DFT results

The band of the O-H stretch of weakly hydrogen-bonded OH bonded to Si (one mode per cell) at the reacting site before the step O-SiMe3* + GaMe3 → O-GaMe2* + SiMe4 (earlier: SiMe3(NMe2) binds at O-H and loses NMe2 as HNMe2) on α-cristobalite SiO2(101) with 4.9 single silanols per nm² (1.6 nm² cell) was studied in r2SCAN+rVV10 (remark: not checked against measurements), where its infrared intensity (per cell, field normal to the surface) equals 1.7 km/mol.